Ce2Co2SiGeH2 (space group P4mm), 1 + 1 superlattice | SOGGA11 | E_form: -0.53 eV/atom
Ca2AgMg (space group P21/m) | PET-MAD-S 1.6 (machine-learned potential) | E_form: -0.17 eV/atom